Formula & Space group & Theory & Remark & ΔEf [eV per atom] \\
\hline
TaTiSi₂P₂ & P4mm & r2SCAN & - & -0.70 \\
BaSrAl4S4Se4 & C222 & PET-OMat-S+D3(BJ) (machine-learned potential) & - & -1.42 \\
ZrVSe₃Te & P3m1 & r2SCAN+rVV10 & - & -1.09 \\
yttrium scandium aluminum nitride Y₃Sc₂Al₂N₇ & R3̄m & optB88-vdW & doubtful: it includes the strain energy of another functional's geometry & -1.74 \\
TaNbAgNi & P4mm & LDA & - & 0.08 \\
zinc tantalum nitride ZnTaN₂ & I4₁/amd & PET-MAD-S 1.6 (machine-learned potential) & - & -0.72 \\
Sr-Ag-Al compound Sr₂Ag₂Al & Immm & PET-OMAD-S (machine-learned potential) & - & -0.27 \\
molybdenum ruthenium rhodium silicide MoRuRhSi & I4/mmm & HSE06 & - & -0.59 \\